* MgTe₂Zn (No. 115), under biaxial strain of -2.25% in the (001) plane: DD-RSH-CAM calculated VBM–CBM gap 3.0 eV
* NbRu₂Ta₂W (No. 65), ε = +3% along [001], all other strain components zero: DFT-HSE06 calculated VBM–CBM gap 0.0 eV